Simulation summary

crystal & symmetry & system & theory & vacuum work function [eV] \\
\hline
rhodium zinc germanide (Rh$_{2}$ZnGe) & P4/mmm, #123 & (110)-oriented surface, 6.4 Å film & HSEsol & 4.73 \\
Hf$_{2}$TaSSe$_{5}$ & - & two-dimensional (2D) nanosheet & optB88-vdW & 5.07 \\